Calculated properties

With PBEsol on rescaled r2SCAN geometries, we obtain for a free-standing 0.68 nm thick (110) film of WSi2 [I4/mmm] (3 atomic layers, with 5.6 F atoms/nm² adsorbed in an ordered layer on the top face, 300 K, current along [1-1-1]) (remark: not checked against measurements) a ballistic conductance per width of 5.33 G₀/nm, a ballistic conductance per cross-sectional area of 0.606 ×10¹⁵ S/m², a ratio to the bulk's ballistic conductance per area of 3.61, a ratio to the bulk's conductivity (at the same constant relaxation time) of 1.57, a share of the ballistic conductance in the majority spin channel of 50 % and a ratio to the clean film's ballistic conductance (along the same crystal direction) of 0.721. With PBE0-D3(BJ)//ωB97X-D3(BJ), we obtain for the gas-phase dissociation Hf(SiMe3)Cl3 → Hf(SiMe3)Cl2 + Cl (remark: not checked against measurements) a bond dissociation energy at 0 K of 5.49 eV. With B3LYP-D4/C-PCM, we obtain for the intermediate in the aqueous cleavage of the Si-H bond of Si(GeH3)3-H (a cluster model of SiGe) by HF (3 further explicit waters, etchant at 1 mol/L, associative path; at this point: adduct) a Si-H distance (bond to the leaving group) of 1.489 Å, a Si-F distance (new bond) of 1.883 Å and an angle between the new bond and the bond to the leaving group of 87 degrees. With transition-state theory on rev-vdW-DF2//r2SCAN+rVV10, we obtain for an inhibitor layer of aniline (bound by aniline → aniline*) on pristine Pt(111) (1.67 nm² supercell, coverage of 0.6 molecules/nm²) (remark: r2SCAN+rVV10 missed its lab check on layers' densities and losses) a log10 of the rate constant of molecular desorption in s⁻¹ (150 °C) of -8.0, a log10 of the rate constant of molecular desorption in s⁻¹ (250 °C) of -2.7, a log10 of the rate constant of molecular desorption in s⁻¹ (350 °C) of 0.9 and a log10 of the rate constant of molecular desorption in s⁻¹ (450 °C) of 3.4. With ωB97M-V/SMD//B3LYP-D4, we obtain for the aqueous cleavage of the Si-H bond of Si-H at a corner of a ten-atom cage cut from silicon and capped with H, as on a (111) face (a cluster model of silicon) by OH⁻ (3 further explicit waters, etchant at 1 mol/L, associative path) (remark: this method missed its lab check; the change with temperature is unreliable) a Gibbs energy barrier at 80 °C (largest rise from the reactants or any minimum reached first) of 109.4 kJ/mol and a log10 of the Eyring rate per bond in s⁻¹ (80 °C, 1 mol/L of etchant) of -3.3. Calculations on the reaction [C5H7O2]* + Mo(cht)(CO)3 → [C5H7O2]Mo(cht)(CO)2* + CO (Mo(cht)(CO)3 = tricarbonyl(cycloheptatriene)molybdenum) at a full inhibitor layer of acetylacetone (enol) (bound by Hacac + OH* → C5H7O2* + H2O; 3.6 per nm²), less one molecule per cell, on non-crystalline Al₂O₃ with 7.2 surface OH groups per square nanometer (1.11 nm² periodic slab, gas held at 10 Pa) with transition-state theory on ωB97M-V//r2SCAN+rVV10 (remark: not checked against measurements; a lower path may exist; from a constrained structure, not a true saddle; one patch of a glass that a learned potential made; the slab has a lower form; the top may be a constrained point on the way into the layer; with estimated vibrations) yield a log10 of the net rate per site in s⁻¹, ignoring competing reactions (150 °C) of -28.6, a log10 of the net rate per site in s⁻¹, ignoring competing reactions (250 °C) of -23.5 and a log10 of the net rate per site in s⁻¹, ignoring competing reactions (350 °C) of -20.1. With r2SCAN ΔSCF on r2SCAN+rVV10 geometries, we obtain for a surface Ru atom (bonded to 2 H and 9 Ru, and to O of the adsorbate; level with the adsorbate-free surface's top heavy atom; one of 3 alike) beside reacted CF3COOH (turned into C2H2F3O2 (with H from the slab, on Ru)) on Ru(0001) surface with a monolayer of hydrogen adsorbed at fcc hollow sites (coverage = 0.99/nm2) (remark: its lab check passed, but had no case like this; other products may be lower) a core-level Ru 3d5/2 binding energy (from the Fermi level, calibrated to one measured line) of 279.95 eV, a core-level Ru 3d5/2 binding-energy shift (relative to the substrate's own line) of -0.05 eV, an initial-state part of the Ru 3d5/2 shift (relative to the substrate's own line) of 0.02 eV and a final-state (screening) part of the Ru 3d5/2 shift (relative to the substrate's own line) of -0.07 eV. With transition-state theory on r2SCAN-D4//PBE0-D3(BJ), we obtain for the gas-phase reaction InH2Et → InH3 + C2H4 (remark: not checked against measurements) a log10 of the high-pressure rate constant in s⁻¹ (200 °C) of -2.0, a log10 of the high-pressure rate constant in s⁻¹ (300 °C) of 0.5 and a log10 of the high-pressure rate constant in s⁻¹ (400 °C) of 2.4. With harmonic transition-state theory on RPBE//rev-vdW-DF2, we obtain for AlH(Me-amd)* → AlH* + Me-amd* on NiAl(110) (Al/Ni termination) (Me-amd: N,N'-dimethylacetamidinate) (remark: the saddle has no imaginary mode on a rigid slab) a log10 of the forward rate constant in s⁻¹ (200 °C) of -14.6, a log10 of the forward rate constant in s⁻¹ (300 °C) of -10.4, a log10 of the forward rate constant in s⁻¹ (400 °C) of -7.4 and a log10 of the backward rate constant in s⁻¹ (300 °C, per site at unit coverages) of 0.5. With r2SCAN on r2SCAN+rVV10 geometries, we obtain for F substituting for O at the 180° domain wall on (010) in ferroelectric orthorhombic (Pca2_1) Hf₀.₅Zr₀.₅O₂ (with the tetragonal pattern reversed and the polar layers in register, which is locally Pbca, cations ordered in planes that alternate along c, charge +1, defect at (0.25, 0.75, 0.25) of the non-polar parent's cell, 3-fold O site, one defect per 53 Å² of wall) (remark: not checked against measurements; uncorrected for its images' field, which can attract the wall) a binding energy to the wall (positive if they attract) of 0.004 eV and a size of its energy difference between the two domains of 0.001 eV. Calculations on the 6-cation-layer rutile (P42/mnm) GeO₂(001) slab in vacuum (pristine surface) with HSE06 on r2SCAN+rVV10 geometries (remark: this method missed its lab check; the k-mesh can miss a band edge) yield an ionisation energy (from the bulk band edge, mean of both faces) of 8.17 eV. Calculations on SiI₂* on Ni/Si-terminated NiSi(111) with r2SCAN+rVV10//rev-vdW-DF2 (remark: the same calculation in rev-vdW-DF2 missed its lab check on binding energies; the surface itself rearranges; a bond is so stretched that an adsorbate may be little more than its pieces; some starts fell apart, so it may be short-lived) yield a harmonic free energy of adsorption at 10 Pa (200 °C) of -1.96 eV, a harmonic free energy of adsorption at 10 Pa (300 °C) of -1.69 eV and a harmonic free energy of adsorption at 10 Pa (400 °C) of -1.42 eV. With ωB97M-V//ωB97X-D3(BJ), we obtain for the gas-phase dissociation W(CO)5(NH3)⁻ → W(CO)5⁻ + NH3 (remark: not checked against measurements) a dissociation energy at 0 K of 0.00 eV. With HSE06 + Boltzmann transport with a constant mean free path, we obtain for TiP-type HfAs [P63/mmc] (r2SCAN structure) (remark: the same calculation in r2SCAN missed its lab check) an apparent carrier density from the size of the mean Hall coefficient at 295 K of 0.471 ×10²² cm⁻³ and a Hall mobility at 295 K per nm of mean free path of 4.64 cm²/(V s). With PBEsol on r2SCAN+rVV10 geometries, we obtain for perovskite SrTiO₃ with 1 substitutional In_Ti and 1 interstitial H in 4 formula units (lowest-energy config. found, stress = 0, SG P1, pseudocubic a ≤ b ≤ c) (remark: this method missed its lab check) an optical permittivity along a of 5.43, an optical permittivity along b of 5.08 and an optical permittivity along c of 5.07. With rev-vdW-DF2, we obtain for Cu(111) with adsorbed H₂Se and no other surface species or termination layer (intact molecule, surface coverage 1.14 nm^-2) (remark: the same calculation in r2SCAN+rVV10 missed its lab check) an adsorption energy (negative if bound) of -0.52 eV.